{"compound": "Y6Fe2Ga", "space_group": "Immm", "method": "DFT-r2SCAN", "C44 [GPa]": 37.1, "C55 [GPa]": 33.7, "C66 [GPa]": 30.1}